According to DFT-r2SCAN, YCuSi (P63/mmc) has a net spin moment of 0.00 μB per atom.
At the HSE06, as a correction to r2SCAN+rVV10 level, a (0001) slab of hexagonal gallium telluride (P6₃/mmc, #194) shows an ionisation potential at the HSE06 level of 4.59 eV and an E_vac − EC (HSE06) of 4.02 eV. In the lab, GaTe (C2/m) shows an ionisation energy of 4.95 eV.
At the r2SCAN+rVV10 level, a (10-1) slab of SSb (P2₁/c, #14) shows a surface energy σ of 0.19 J m⁻².
At the r2SCAN+rVV10 level, jadeite (NaAlSi2O6) (C2/c) shows a bulk elastic modulus of 142 GPa. Experiment gives it a bulk modulus of 126 GPa (jadeite, adiabatic).
According to r2SCAN+rVV10, CoP₃Si₃ (P2₁, #4) has a theoretical density of 3.68 g/cm³, an E_hull (compound itself excluded from the hull) of -19 meV/atom and a cohesive energy Ec of 4.64 eV per atom.
At the DFT-r2SCAN level, a (20-21) slab of barium tetragermanate (P321, #150) shows a surface energy σ of 1.17 J m⁻².
At the DFT-r2SCAN level, CsCl-type MnNi shows a bulk elastic modulus of 151 GPa.
According to r2SCAN+D4, LiH2SeI (Pmma) has a net spin moment of 0.00 μB per atom.
At the DFT-HSE06 level, ScInSe2 (R-3m) shows a calculated Eg of 0.48 eV.
At the r2SCANh level, Ca₂₄O₃₂Ti₃Zr (Pm-3m, #221) shows a ΔEf of -3.30 eV per atom.
At the DFT-r2SCAN level, the (10-1) surface of LaAg4In3(SeO4)8 (C2/m) shows a surface energy σ of 0.34 J m⁻².
According to r2SCAN+rVV10, NaO₃Pa (Pm-3m, #221) has a ΔEf of -3.23 eV per atom.
At the G0W0@r2SCAN level, cubic BaSnO3 (Pm-3m) shows a calculated Eg^G₀W₀ of 3.08 eV. Experiment gives it a band gap of 2.99 eV (cubic perovskite, single crystal, 298 K, indirect, melt-grown, undoped, optical absorption).
According to DFT-r2SCAN, La₅Si₃ (P6₃/mcm, #193) has a ΔEf of -0.65 eV per atom.
At the DFT-r2SCAN level, La2Ni2Si (Immm) shows a calculated Eg of 0.00 eV.
At the DFT-r2SCAN level, La₃₁Ti (Pm-3m, #221) (spin-paired calculation) shows a ΔEf of 0.04 eV per atom.